Simulation summary

Calculations on Ni2RhCu (P4/mmm) with r2SCAN yield a shear modulus of 97.1 GPa, a Young's modulus of 252 GPa, a Poisson ratio of 0.30, a density of 10.1 g/cm³, a hydrostatic bulk modulus of 209 GPa and a universal anisotropy index of 1.0.
Calculations on monoclinic tripotassium hexachloromolybdate (K₃MoCl₆) (P2₁/c) with r2SCAN+U+rVV10 yield a shear modulus of 10.6 GPa, a Young's modulus of 27.5 GPa, a Poisson ratio of 0.30, a density of 2.62 g/cm³, a hydrostatic bulk modulus of 22.4 GPa and a universal anisotropy index of 0.18.
With r2SCAN, we obtain for tetragonal BeCdGe₂As₄ (I4̄) a shear modulus of 41.5 GPa, a Young's modulus of 104 GPa, a Poisson ratio of 0.25, a density of 5.24 g/cm³, a hydrostatic bulk modulus of 68.0 GPa and a universal anisotropy index of 0.43.
Calculations on orthorhombic NdNiIn₄ (Cmcm) with r2SCAN yield a shear modulus of 35.4 GPa, a Young's modulus of 91.8 GPa, a Poisson ratio of 0.30, a density of 8.18 g/cm³, a hydrostatic bulk modulus of 74.8 GPa and a universal anisotropy index of 0.39.